Computed values

ZnAl (P4/nmm), (100) surface, 7.0 Å film by HSE06 hybrid DFT (remark: doubtful) → electronic DOS in a window of about ±0.2 eV centered on the Fermi energy 0.360 states/eV per atom
Ga₃BP₄ (Amm2, no. 38), neutral interstitial phosphorus (Pᵢ), cell size N_atoms = 32 by SOGGA (remark: doubtful: the moment doesn't fit the electron count, so bands are partly filled on this k-mesh) → M_tot per cell 0.564 Bohr magnetons, largest atomic spin magnetic moment 0.082 Bohr magnetons